First-principles data

1. product complex of the gas-phase protolysis Ir(EtCp)(chd) + HI → Ir(chd)I + EtCpH, singlet; EtCpH: 1-ethylcyclopentadiene, chd: 1,3-cyclohexadiene: ωB97M-V//ωB97X-D3(BJ) (remark: not checked against measurements) enthalpy relative to the separated reactants at 298 K -56.8 kJ/mol
2. intermediate of the gas-phase ligand exchange NiCp2 + AlH3 → NiHCp + AlH2Cp, triplet state, old and new bonds both present: ωB97M-V//ωB97X-D3(BJ) (remark: not checked against measurements) enthalpy relative to the separated reactants at 298 K -53.4 kJ/mol
3. PtF₅···SiH₃F product complex formed by gas-phase abstraction from PtF₆ by SiH₃, S = 1/2: PW6B95-D3(BJ)//ωB97X-D3(BJ) (remark: not checked against measurements; strong spin-orbit coupling is left out) enthalpy relative to the separated reactants at 298 K -532.3 kJ/mol
4. the reactant complex of the gas-phase abstraction Rh(EtCp)(chd) + H → Rh(cyclo[C(CH2CH2)CHCHCHCH])(chd) + H2, doublet; chd: 1,3-cyclohexadiene: PBE0-D3(BJ)//ωB97X-D3(BJ) (remark: not checked against measurements) enthalpy relative to the separated reactants at 298 K -108.6 kJ/mol
5. the product complex of the gas-phase ligand exchange MoO2Cl2 + AlH3 → MoH(O)2Cl + AlH2Cl, singlet: PBE0-D3(BJ)//ωB97X-D3(BJ) (remark: not checked against measurements) enthalpy relative to the separated reactants at 298 K -145.2 kJ/mol
6. gas-phase adduct of RhCl(CO) with Si₂H₆ preceding oxidative addition to form Rh(SiH₃)₂Cl(CO), spin multiplicity 3: r2SCAN-D4//ωB97X-D3(BJ) (remark: not checked against measurements) enthalpy relative to the separated reactants at 298 K -81.8 kJ/mol
7. an intermediate of the gas-phase ligand exchange Rh(CH2CHCH2)3 + Al(C2H5)3 → Rh(CH2CHCH2)2(C2H5) + Al(CH2CHCH2)(C2H5)2, singlet, with both the old and the new bonds: ωB97M-V//ωB97X-D3(BJ) (remark: not checked against measurements) enthalpy relative to the separated reactants at 298 K -6.6 kJ/mol
8. intermediate of the gas-phase ligand exchange Ir(acac)(CO)2 + AlCl3 → IrCl(CO)2 + Al(acac)Cl2, singlet, with both the old and the new bonds; acac: acetylacetonate: r2SCAN-D4//ωB97X-D3(BJ) (remark: not checked against measurements) enthalpy relative to the separated reactants at 298 K -124.1 kJ/mol
9. the product complex of the gas-phase ligand exchange TiCl4 + AlI3 → TiCl3I + AlClI2, singlet: PW6B95-D3(BJ)//ωB97X-D3(BJ) (remark: not checked against measurements) enthalpy relative to the separated reactants at 298 K -62.1 kJ/mol
10. encounter complex in the gas-phase protolytic reaction of TaI₅ with CH₃OH yielding Ta(CH₃O)I₄ and HI, S = 0: PW6B95-D3(BJ)//ωB97X-D3(BJ) (remark: not checked against measurements) enthalpy relative to the separated reactants at 298 K -74.5 kJ/mol
11. product complex of the gas-phase protolysis Cu(Me-amd) + CH3OH → Cu(CH3O) + HMe-amd, singlet; HMe-amd: N,N'-dimethylacetamidine, Me-amd: N,N'-dimethylacetamidinate: PW6B95-D3(BJ)//ωB97X-D3(BJ) (remark: not checked against measurements) enthalpy relative to the separated reactants at 298 K -131.7 kJ/mol
12. intermediate in the gas-phase ligand-exchange reaction InF₃ + Al(CH₃)₂Cl → InClF₂ + Al(CH₃)₂F, S = 0, new bonds formed and old bonds not yet broken: PBE0-D3(BJ)//ωB97X-D3(BJ) (remark: not checked against measurements) enthalpy relative to the separated reactants at 298 K -204.8 kJ/mol
13. reactant complex of the gas-phase reaction MoO2Br2 + Si(OH)2(OSiH3)2 → MoO2(OSi(OH)(OSiH3)2)Br + HBr, singlet; second reactant: a molecular model of a geminal silanol; surface modeled: silica: PW6B95-D3(BJ)//ωB97X-D3(BJ) (remark: not checked against measurements) enthalpy relative to the separated reactants at 298 K -45.1 kJ/mol
14. the product complex of the gas-phase ligand exchange ZrF4 + AlH(CH3)2 → ZrHF3 + Al(CH3)2F, singlet: r2SCAN-D4//ωB97X-D3(BJ) (remark: not checked against measurements) enthalpy relative to the separated reactants at 298 K -117.6 kJ/mol
15. product complex for the gas-phase ligand-exchange reaction TaI₅ + Al(CH₃)₃ → Ta(CH₃)I₄ + Al(CH₃)₂I, S = 0: PW6B95-D3(BJ)//ωB97X-D3(BJ) (remark: not checked against measurements) enthalpy relative to the separated reactants at 298 K -106.3 kJ/mol
16. the product complex of the gas-phase ligand exchange Al(CH3)2Cl + Zn(C2H5)2 → Al(C2H5)(CH3)Cl + Zn(C2H5)(CH3), singlet: r2SCAN-D4//ωB97X-D3(BJ) (remark: not checked against measurements) enthalpy relative to the separated reactants at 298 K -65.1 kJ/mol